{"compound": "Li2Ag4Mg3Cd3F18", "space_group": "P4/mbm, #127", "method": "r2SCAN+rVV10", "net spin moment [μB per atom]": 0.00}
{"compound": "Ga2Ge2O7", "space_group": "C2/c, #15", "system": "H_i defect", "method": "derived from HSE06, and from the study of a defect (r2SCAN, against HSE06's band edges, with one trapped carrier's self-interaction removed), and from the study of a defect (r2SCAN, against HSE06's band edges)", "energy of formation of singly positively charged hydrogen with the Fermi energy at the hydrogen donor level [eV]": 1.60}
{"compound": "Dy4Be3Al3As9", "space_group": "P-3m1", "method": "r²SCAN", "mass per unit volume [g cm⁻³]": 5.72, "E_hull (compound itself excluded from the hull) [meV per atom]": 147}
{"compound": "CuMg12BS14", "space_group": "P1", "method": "r2SCANh", "E_hull (compound itself excluded from the hull) [meV per atom]": 79}
{"compound": "MnCo2Si3(131) surface", "space_group": "Cmmm, #65", "method": "r²SCAN", "WF [eV]": 4.78}
{"compound": "Bi3GaTa11NbO36(101) surface", "space_group": "P1, #1", "method": "r²SCAN", "E_surf [J m-2]": 0.89}
{"compound": "La3GaC", "space_group": "Pnma, #62", "method": "PBEsol", "mass per unit volume [g cm⁻³]": 6.31, "E_hull (compound itself excluded from the hull) [meV per atom]": 52, "Fermi-level density of states [per eV per atom]": 0.40}
{"compound": "VCrFeCo3", "space_group": "P3m1", "method": "r²SCAN", "incompressibility [GPa]": 192}
{"compound": "ZnAl", "space_group": "R-3m", "method": "r²SCAN", "heat of formation [eV/atom]": 0.03}
{"compound": "La2BiS", "space_group": "R-3m, #166", "method": "r2SCAN+rVV10", "G [GPa]": 37, "tensile modulus [GPa]": 93}
{"compound": "Pd4AuIn", "space_group": "C2/m", "system": "interstitial C", "method": "r²SCAN", "E_bind (single C interstitial) [eV]": -2.26, "effective volume of one added carbon atom [Å3]": 11.1, "change in total magnetic moment of the cell on adding one C atom [μ_B]": 0.00}
{"compound": "ScOs3Be2Al6(20-21) surface", "space_group": "P6/mmm, #191", "method": "r²SCAN", "WF [eV]": 4.44}
{"compound": "CsY18N18", "space_group": "P4/mmm, #123", "method": "r2SCAN+rVV10", "net spin moment [μB per atom]": 0.00}
{"compound": "Rh3Sn4Sb3O20", "space_group": "Cmm2, #35", "method": "LDA", "heat of formation [eV/atom]": -1.64}
{"compound": "TiIr7", "space_group": "Fm-3m, #225", "method": "r²SCAN", "G [GPa]": 225, "tensile modulus [GPa]": 555}
{"compound": "CsLaIr4Si4", "space_group": "P4/nmm", "method": "r²SCAN", "mean atomic volume [Å³/atom]": 21.1}